* ordered Cd0.5Hg0.5S0.5Se0.5 (space group Pmn21), neutral S-site vacancy, calculated in a cell of 32 atoms: HISS computed widest gap in the density of states around EF 1.898 eV, computed energy gap between occupied and unoccupied states 1.898 eV
* AlAsSe3 (space group C2/m), neutral Al antisite on the As site, calculated in a cell of 30 atoms: HSE06+D3(BJ) computed widest gap in the density of states around EF 1.646 eV, computed energy gap between occupied and unoccupied states 1.646 eV